{"formula": "cubic BaTiO3", "sg": "Pm-3m", "xc": "HISS", "computed electronic band gap [eV]": 3.99, "measured": "band gap = 3.41 eV (thermal gap from high-temperature equilibrium conductivity (above 600 C), conductivity minimum vs PO2)"}
{"formula": "DyIBr", "sg": "P2_1/m", "xc": "HSE06+D3(BJ)", "remark": "doubtful", "computed electronic band gap [eV]": 1.17}
{"formula": "CTe2", "sg": "P63/mmc", "xc": "DFT-HSE06", "computed electronic band gap [eV]": 0.00}
{"formula": "ScBr2I", "sg": "C2/m", "case": "+2.4% isotropic strain within the (001) plane", "xc": "rev-vdW-DF2", "computed electronic band gap [eV]": 2.29}